Simulation summary

With DFT-r2SCAN, we obtain for a germanium-for-aluminum substitution (Ge(Al)) in Cr4AlB6 [Cmmm] (1 in 4) an energy of substitution of 1.68 eV.

With DFT (LDA), we obtain for a selenium-for-phosphorus substitution (Se(P)) (site 1 of 5) in Al3B5P5As3 [P3m1] (1 in 15) (remark: doubtful: it includes the strain energy of another functional's geometry) an energy of substitution of 1.32 eV.

With DFT-r2SCAN, we obtain for a chlorine-for-fluorine substitution (Cl(F)) (next to 1 V) in Cs2VF4 [I4/mmm] (1 in 20) (remark: not the ground state) an energy of substitution of 2.13 eV.

With BEEF-vdW, we obtain for Br substituting for Se (site 2 of 2) in 4Hb-TaSe2 [P63/mmc] (1 in 32) (remark: doubtful: it includes the strain energy of another functional's geometry) an energy of substitution of -0.39 eV.

Calculations on a cobalt-for-palladium substitution (Co(Pd)) in La3Pd2Ni7 [C2/m] (1 in 6) with PET-OMat-S (machine-learned potential) yield an energy of substitution of 1.17 eV.

Calculations on a lead-for-platinum substitution (Pb(Pt)) in Pt2B [P63/mmc] (1 in 16) with DFT-r2SCAN yield an energy of substitution of 1.11 eV.

With PET-OMat-S (machine-learned potential), we obtain for a hafnium-for-tantalum substitution (Hf(Ta)) (12-fold site) in Ta3B2 [P4/mbm] (1 in 24) an energy of substitution of 0.71 eV.

Calculations on an iron-for-germanium substitution (Fe(Ge)) in GeSb2Te4 [R3m] (1 in 4) with rev-vdW-DF2 yield an energy of substitution of 1.24 eV.

With DFT-HSE06, we obtain for a strontium-for-calcium substitution (Sr(Ca)) (20-fold site) in Ca3Pd2Au7 [C2/m] (1 in 9) an energy of substitution of -0.20 eV.

Calculations on a copper-for-silicon substitution (Cu(Si)) in BaSi2 [P6/mmm] (1 in 24) with DFT-HSE06 (remark: doubtful: the cells may differ in a second way, such as a distortion that only some of them made, so their differences needn't come from the stated change) yield an energy of substitution of -1.29 eV.

With mBEEF, we obtain for a bismuth-for-niobium substitution (Bi(Nb)) (4-fold site) in Nb5Si3 [Fmmm] (1 in 20) (remark: doubtful: it includes the strain energy of another functional's geometry) an energy of substitution of 5.57 eV.

Calculations on Ge substituting for P in KPO2F2 [Pnma] (1 in 4) with DFT-PBEsol (remark: doubtful: two programs disagree under PBEsol) yield an energy of substitution of 4.95 eV.

With PET-OMat-S (machine-learned potential), we obtain for a silver-for-mercury substitution (Ag(Hg)) in BeHgS2 [P-4m2] (1 in 8) an energy of substitution of 0.16 eV.

With MACE-MPA-0 (machine-learned potential), we obtain for a strontium-for-barium substitution (Sr(Ba)) in Ba2Pd3Ga4Sn [C222] (1 in 6) an energy of substitution of -0.13 eV.

Calculations on a hafnium-for-niobium substitution (Hf(Nb)) (site 1 of 2) in Nb3CN2 [R32] (1 in 24) with DFT-PBEsol yield an energy of substitution of -0.73 eV.

Calculations on a lutetium-for-niobium substitution (Lu(Nb)) in m-LaNbO4 (1 in 4) with DFT-HSE06 yield an energy of substitution of 4.07 eV.

With DFT-PBEsol, we obtain for Zn substituting for In in Mg2CuInSe4 [Cm] (1 in 6) an energy of substitution of 0.13 eV.

With DFT-r2SCAN, we obtain for a chlorine-for-selenium substitution (Cl(Se)) (4-fold site) in CaY2Se4 [Imma] (1 in 32) (remark: doubtful) an energy of substitution of -0.42 eV.

Calculations on Mg substituting for In (13-fold site) in In8GaSn6 [R-3] (1 in 16) with DFT-HSE06 yield an energy of substitution of -0.24 eV.

With DFT-r2SCAN, we obtain for I substituting for S (site 1 of 2) in Ge4SSe3 [Pm] (1 in 4) (remark: doubtful: it includes the strain energy of another functional's geometry) an energy of substitution of 1.37 eV.

With DFT-HSE06, we obtain for a vanadium-for-tungsten substitution (site 1 of 2) in Ca3WO6 [R-3] (1 in 4) (remark: doubtful: it includes the strain energy of another functional's geometry) an energy of substitution of 2.87 eV.

Calculations on a lutetium-for-barium substitution (Lu(Ba)) (site 3 of 3) in gamma-Ba4Ta2O9 [P63/m] (1 in 8) with DFT-r2SCAN yield an energy of substitution of 0.53 eV.

With PET-OMAD-S (machine-learned potential), we obtain for a lead-for-aluminum substitution (Pb(Al)) (next to 8 Al and 4 Cu) in CuAl7 [Cm] (1 in 42) an energy of substitution of 1.36 eV.

With optB88-vdW, we obtain for a bismuth-for-arsenic substitution (Bi(As)) in Li4SrAs2 [R-3m] (1 in 14) (remark: doubtful: it includes the strain energy of another functional's geometry) an energy of substitution of 1.00 eV.